Computed values

When a C atom (bonded to O and Mo; one of 5 alike) of intact adsorbed Mo(CO)6 on clean β-Ga2O3(010) surface (θ = 0.73 nm⁻²) is calculated with r2SCAN+rVV10 (remark: the surface is metastable, as it has a lower form), the C-O bond distance is 1.14 Å, the C-Mo bond distance is 2.04 Å and the Δz above the uppermost heavy atom of the adsorbate-free surface is 4.4 Å.
We ran r2SCAN+rVV10 on a C atom (in C5H7CuO2; bonded to O and 2 C; one of 2 alike) of the adsorbed product of the step Cu(acac)2 → Cu(acac)* + acac* on clean Al(111) surface (θ = 0.91 nm⁻²) (remark: the product may have lower forms) and found that its C-O bond distance is 1.26 Å, its minimum bond distance r_min(C–C) is 1.41 Å, its largest bond length d(C–C) is 1.51 Å and its Δz above the uppermost heavy atom of the adsorbate-free surface is 4.5 Å.